DFT results

DFT (r2SCAN) run on Ag4Ge2S2SeTe3 (space group P1, triclinic) finished: shear modulus (Hill average) = 13.00 GPa, Young's modulus (Hill average) = 35.64 GPa, Poisson's ratio (Hill average) = 0.371, longitudinal speed of sound in a polycrystal = 3.350 km/s, transverse speed of sound in a polycrystal = 1.518 km/s